Calculated properties

KNbCl6 (potassium hexachloroniobate(V)) (F-43m, #216)
functional: PBE+D3(BJ)
remark: doubtful
directionally averaged hole effective mass (harmonic mean): 1.602 mₑ

Ni2ZnSi (Fm-3m, #225), on the lattice of Ni2ZnGe
functional: r²SCAN
electronic DOS in a window of about ±0.2 eV centered on the Fermi energy: 0.444 states/eV per atom
Fermi-surface average of vF: 6.897 10⁵ m/s
isotropic shear modulus μ (Hill approximation): 39.94 GPa
modulus of elasticity (Hill average): 110.0 GPa
c11: 173.2 GPa
c12: 136.3 GPa